At the PBE+U level, MgCdV2O7 [Ima2, #46] shows a unit-cell edge length a of 6.943 Å, a lattice parameter b of 10.08 Å and a unit-cell edge length c of 7.214 Å.

At the PET-MAD-S 1.6 (machine-learned potential) level, ordered Sn1.5Ge1.5N4 [P-6, #174] (ε_biax = +2% in the (0001) plane) shows a cell volume per atom of 14.8 Å³/atom.

At the LDA level, WSSe [Cm] (+1.6% biaxial strain in the (100) plane) shows an electron effective mass m* of 0.50 mₑ.

According to GGA-PBE, K2TaNbO6 [P4/mmm, #123] (remark: doubtful: it includes the strain energy of another functional's geometry) has a ΔE relative to Pmm2 of 2.22 meV atom⁻¹.

At the PET-OMAD-S (machine-learned potential) level, HT-clinoenstatite magnesium metasilicate (-2% strain applied along the [010] axis) shows a total energy per atom referenced to zero strain of 1.617 meV atom⁻¹ and a uniaxial stress (+ tensile, − compressive) of -2.376 GPa.

According to GGA-PBE, SnCuS2 [P4mm] (at 2 GPa) has a DOS near E_F (about ±0.4 eV) of 0.369 states/eV per atom.

According to GGA-PBE, lithium indate [P-6m2, #187] has a bulk elastic modulus of 114 GPa.

According to LAK, TiHf2NbSi4 [Pmmm] (remark: doubtful: it includes the strain energy of another functional's geometry) has an enthalpy of formation of -0.32 eV atom⁻¹.